First-principles data

Task: estimate the AM05 result for BiVCl6 [R-3].
Answer: density of states within about 0.2 eV of the Fermi level 0.742 states/eV per atom, spin polarisation near the Fermi level 100 % and largest spin moment on one atom 1.695 μB